Simulation summary

crystal, theory, remark, mass density [g cm⁻³], elastic modulus [GPa], mean coordination number, average bond length [Å], E_form [eV per atom]
GaSbTe glass (atomic ratio Ga:Sb:Te = 12:7:81), r2SCAN+rVV10, a learned potential made the glass, 5.650, 21.7, 2.62, 2.787, -0.0281